DFT results

transition-state theory on rev-vdW-DF2//r2SCAN+rVV10 gives the reaction SiCl4(g) + H* → SiCl3* + HCl(g) (exchange with a surface group; the two bonds swap partners) at a surface Ge atom on Ge(111) surface covered with adsorbed hydrogen (slab model with a 1.25 nm² lateral cell) (remark: not checked against measurements) a log10 of the rate in s⁻¹ per unoccupied site for gas-phase reactant at 1 Torr crossing the barrier at 300 °C of -13.4, a log10 of the rate in s⁻¹ per unoccupied site for gas-phase reactant at 1 Torr crossing the barrier at 400 °C of -11.0, a log10 of the rate in s⁻¹ per unoccupied site for gas-phase reactant at 1 Torr crossing the barrier at 500 °C of -9.2, a common logarithm of the rate constant in s⁻¹ for the adsorbed reactant to cross the barrier at 300 °C of -4.2, a common logarithm of the rate constant in s⁻¹ for the adsorbed reactant to cross the barrier at 400 °C of -1.6 and a common logarithm of the rate constant in s⁻¹ for the adsorbed reactant to cross the barrier at 500 °C of 0.3. transition-state theory on r2SCAN+rVV10 gives the reaction O-HfCl3* + Me2NNH2 → O-HfCl2(NHNMe2)* + HCl (co-reactant's ligand exchange; following O-H* + HfCl4 → O-HfCl3* + HCl; the grafted Hf is bonded to one O and one OH of the surface) on hydroxylated (101) surface of α-cristobalite SiO2, 4.9 OH nm⁻², all single silanols (slab model with a 1.63 nm² lateral cell) (remark: this method missed its lab check on barriers; a barrierless path may exist; a lower path may exist; the products lie above the transition state; the saddle may be that of another motion) a log10 of the rate in s⁻¹ per unoccupied site for gas-phase reactant at 1 Torr crossing the barrier at 200 °C of 3.2, a log10 of the rate in s⁻¹ per unoccupied site for gas-phase reactant at 1 Torr crossing the barrier at 300 °C of 2.9, a log10 of the rate in s⁻¹ per unoccupied site for gas-phase reactant at 1 Torr crossing the barrier at 400 °C of 2.7, a common logarithm of the rate constant in s⁻¹ for the adsorbed reactant to cross the barrier at 100 °C of 1.7, a common logarithm of the rate constant in s⁻¹ for the adsorbed reactant to cross the barrier at 200 °C of 4.3 and a common logarithm of the rate constant in s⁻¹ for the adsorbed reactant to cross the barrier at 300 °C of 6.1. transition-state theory on HSE06-D3(BJ)//r2SCAN+rVV10 predicts that the etch step (*Si)2(*SiF)SiF + HF(g) → (*Si)2SiF2 + *SiHF (HF breaking the Si-Si dimer bond; biaxially strained by +2%) on F-terminated Si(100)-(2×1) (one F per dimer atom) (simulation box with 1.23 nm² in-plane area) (remark: r2SCAN+rVV10 missed its lab check on barriers) has a log10 of the forward rate per vacant site (s⁻¹) from the gas at a reactant partial pressure of 1 Torr and 25 °C of -17.6, a log10 of the forward rate per vacant site (s⁻¹) from the gas at a reactant partial pressure of 1 Torr and 250 °C of -8.7, a log10 of the forward rate per vacant site (s⁻¹) from the gas at a reactant partial pressure of 1 Torr and 600 °C of -3.8, a log10 of the rate constant in s⁻¹ for passage from the adsorbed state through the TS at 25 °C of -11.3 and a log10 of the rate constant in s⁻¹ for passage from the adsorbed state through the TS at 250 °C of -1.1. transition-state theory on rev-vdW-DF2//r2SCAN+rVV10 gives the reaction Si2H6(g) → Si2H5* + H* (dissociative adsorption) at the two atoms of one dimer (bare Ge and bare Ge) on clean 2-layer Ge/Si(001)-2×1 (slab model with a 2.36 nm² lateral cell) (remark: r2SCAN+rVV10 missed its lab check on barriers) a log10 of the rate in s⁻¹ per unoccupied site for gas-phase reactant at 1 Torr crossing the barrier at 400 °C of 0.2, a log10 of the rate in s⁻¹ per unoccupied site for gas-phase reactant at 1 Torr crossing the barrier at 600 °C of 0.5, a log10 of the rate in s⁻¹ per unoccupied site for gas-phase reactant at 1 Torr crossing the barrier at 800 °C of 0.8, a log10 of the rate in s⁻¹ per unoccupied site for gas-phase reactant at 1 Torr crossing the barrier at 1000 °C of 1.1, a common logarithm of the rate constant in s⁻¹ for the adsorbed reactant to cross the barrier at 400 °C of 7.5 and a common logarithm of the rate constant in s⁻¹ for the adsorbed reactant to cross the barrier at 600 °C of 8.5. transition-state theory on ωB97M-V//r2SCAN+rVV10 with a CCSD(T) cluster correction gives the reaction BH3(g) + H* → BH2* + H2(g) (exchange with a surface group; the two bonds swap partners) at a surface Si atom on H-covered Si(001)-2×1, with one C atom just under the site (slab model with a 2.36 nm² lateral cell) (remark: not checked against measurements; a barrierless path may exist; a higher saddle may lie on the way; the saddle covers only a later part of the step; the saddle may be that of another motion) a log10 of the rate in s⁻¹ per unoccupied site for gas-phase reactant at 1 Torr crossing the barrier at 400 °C of 4.7 and a log10 of the rate in s⁻¹ per unoccupied site for gas-phase reactant at 1 Torr crossing the barrier at 600 °C of 4.9. transition-state theory on RPBE//r2SCAN+rVV10 predicts that the reaction N-H* + ZnEt2 → N-ZnEt* + C2H6 (first ligand exchange) on NH2/NH-terminated β-Si3N4(0001) (6.0 NH2 nm⁻², 6.0 NH nm⁻²) (slab model with a 1.50 nm² lateral cell) (remark: r2SCAN+rVV10 missed its lab check on barriers) has a log10 of the rate in s⁻¹ per unoccupied site for gas-phase reactant at 1 Torr crossing the barrier at 100 °C of -21.5, a log10 of the rate in s⁻¹ per unoccupied site for gas-phase reactant at 1 Torr crossing the barrier at 200 °C of -16.9, a log10 of the rate in s⁻¹ per unoccupied site for gas-phase reactant at 1 Torr crossing the barrier at 300 °C of -13.9 and a log10 of the rate in s⁻¹ per unoccupied site for gas-phase reactant at 1 Torr crossing the barrier at 400 °C of -11.7. transition-state theory on RPBE//r2SCAN+rVV10 predicts that the reaction NH3(g) + CH3* → NH2* + CH4(g) (exchange with a surface group; the molecule's H atom bonds to the surface group's C atom, and the rest of the molecule stays on the surface) at a surface Ga atom on otherwise clean GaN(10-10), strained by −3.0% in its plane (a neighbouring N bears H, 1.24 nm² cell) (remark: not checked against measurements) has a log10 of the rate in s⁻¹ per unoccupied site for gas-phase reactant at 1 Torr crossing the barrier at 700 °C of -0.7, a log10 of the rate in s⁻¹ per unoccupied site for gas-phase reactant at 1 Torr crossing the barrier at 900 °C of -0.2, a log10 of the rate in s⁻¹ per unoccupied site for gas-phase reactant at 1 Torr crossing the barrier at 1100 °C of 0.2, a common logarithm of the rate constant in s⁻¹ for the adsorbed reactant to cross the barrier at 700 °C of 5.5, a common logarithm of the rate constant in s⁻¹ for the adsorbed reactant to cross the barrier at 900 °C of 6.9 and a common logarithm of the rate constant in s⁻¹ for the adsorbed reactant to cross the barrier at 1100 °C of 7.8.